- orthorhombic Li4MoFe3P4 (Amm2): DFT-PBEsol density of states within about 0.4 eV of the Fermi level 0.528 states/eV per atom, spin polarisation near the Fermi level -31.42 %, largest spin moment on one atom 1.377 μB